compound & case & theory & remark & result \\
\hline
a-GaZnO (Ga:Zn = 1:1) & Zn atom (bonded to 4 O; 2.22 Å from the defect) at interstitial H (charge -1; as a hydroxyl; nearest metals Zn at 2.2 Å, Zn at 2.3 Å, Zn at 2.4 Å, Zn at 2.5 Å and Zn at 2.8 Å) & r²SCAN & such values missed their lab check; a learned potential made the glass; metals trap two of the electrons; includes a lasting rearrangement of the glass; the sign means little, as η is near 1 & ⁶⁷Zn NMR quadrupolar coupling parameter C_Q 17.4 MHz; quadrupolar asymmetry 0.90 \\
amorphous In-Zn oxide (In:Zn = 1:2) & Zn atom (bonded to 4 O; 3.28 Å from the defect) at interstitial H (charge +1; as a hydroxyl; nearest metals Zn at 2.3 Å, Zn at 2.5 Å, In at 2.7 Å, In at 2.7 Å and In at 2.7 Å) & HSE06 on r²SCAN geometries & such values missed their lab check; a learned potential made the glass & ⁶⁷Zn NMR quadrupolar coupling parameter C_Q 18.0 MHz \\
amorphous indium gallium zinc oxide with an atomic ratio of In:Ga:Zn = 1:3:2 & Zn atom (neighbours O at 1.96, 2.07 and 2.23 Å; H at 1.56 Å; nearest metal Zn at 2.79 Å; 1.56 Å from the defect) at interstitial H (charge -1; as H on metal; nearest metals Zn at 1.6 Å, Ga at 1.9 Å, Ga at 2.7 Å, Zn at 2.7 Å and Zn at 3.6 Å) & r²SCAN & such values missed their lab check; a learned potential made the glass; usually not the lowest form at this charge & ⁶⁷Zn NMR quadrupolar coupling parameter C_Q -36.1 MHz; quadrupolar asymmetry 0.72 \\
amorphous indium gallium zinc oxide with an atomic ratio of In:Ga:Zn = 1:3:6 & Zn atom (neighbours O at 1.96, 1.98, 1.98 and 2.09 Å; nearest metal Zn at 2.71 Å; 2.54 Å from the defect) at an O vacancy (charge +2; the missing O was bonded to 2 Ga and 2 Zn; nearest metals Zn at 2.1 Å, Ga at 2.5 Å, Zn at 2.5 Å, Ga at 3.3 Å and Ga at 3.3 Å) & HSE06 on r²SCAN geometries & such values missed their lab check; a learned potential made the glass; includes a lasting rearrangement of the glass & ⁶⁷Zn NMR quadrupolar coupling parameter C_Q 14.2 MHz; quadrupolar asymmetry 0.57 \\
a-InZnO (In:Zn = 1:3) & Zn atom (bonded to 4 O at 1.92 to 2.00 Å) (the lower in coupling of 2 such), melt-quench model no. 7, without defects & r²SCAN & such values missed their lab check; a learned potential made the glass & ⁶⁷Zn NMR quadrupolar coupling parameter C_Q 16.5 MHz; quadrupolar asymmetry 0.49 \\
a-GaZnO (Ga:Zn = 1:2) & Zn atom (with a share of the trapped electrons; neighbours O at 1.90, 1.97 and 2.20 Å; nearest metal Zn at 2.37 Å; 2.38 Å from the defect) at interstitial H (charge -1; as a hydroxyl; nearest metals Zn at 2.4 Å, Zn at 2.4 Å, Ga at 2.5 Å, Zn at 2.9 Å and Zn at 3.1 Å) & r²SCAN & such values missed their lab check; a learned potential made the glass; metals trap two of the electrons, and in HSE06 such forms are almost never as stable as charge +1; includes a lasting rearrangement of the glass & ⁶⁷Zn NMR quadrupolar coupling parameter C_Q 24.2 MHz; quadrupolar asymmetry 0.81 \\
a-GaZnO (Ga:Zn = 1:5) & Zn atom (bonded to 4 O; 3.53 Å from the defect) at an O vacancy holding two H (charge +2; as one H on metal and a hydroxyl; the missing O was bonded to 1 Ga and 3 Zn; nearest metals Ga at 1.7 Å, Zn at 2.1 Å, Zn at 2.1 Å, Zn at 2.3 Å and Zn at 3.4 Å) & r²SCAN & such values missed their lab check; a learned potential made the glass & ⁶⁷Zn NMR quadrupolar coupling parameter C_Q 15.9 MHz; quadrupolar asymmetry 0.57 \\
amorphous indium gallium zinc oxide with an atomic ratio of In:Ga:Zn = 1:1:2 & Zn atom (bonded to 4 O at 1.92 to 2.05 Å), melt-quench model no. 8, without defects & HSE06 on r²SCAN geometries & such values missed their lab check; a learned potential made the glass & ⁶⁷Zn NMR quadrupolar coupling parameter C_Q -24.9 MHz \\